When the (110) surface of GaAs (F-43m) is measured, the ionisation energy is 5.47 eV ((110) face, 300 K, photoelectric threshold).
Task: estimate the HSE06@PBE result for the (110) face of gallium arsenide (18.3 Å thick film).
Answer: ionization potential 5.23 eV

Q: What does BLYP give for the (11-20) face of GeSi3 (R3m) (H-terminated 3.9 Å slab)?
A: The ionization potential is 4.85 eV.